First-principles data

rev-vdW-DF2 predicts that the reaction TiCpCl3* → TiCpCl2* + Cl* on Al-terminated γ-TiAl(110) precovered with 5.8 C2H5 per nm² (1.37 nm² cell) (remark: the surface itself rearranges; the layer rearranges into a higher form than its reference, and a lower one may exist; may include a further rebuilding of the surface; a lower path, on which other bonds change too, may exist) has a TS Ti···Cl distance (bond cleavage) of 4.64 Å, an absolute value of the transition-state imaginary frequency, frozen slab of 49 cm-1, a net charge on the adsorbate at the saddle point (Bader partitioning) of -0.87 e and a ZPVE correction to the forward barrier height of -0.04 eV.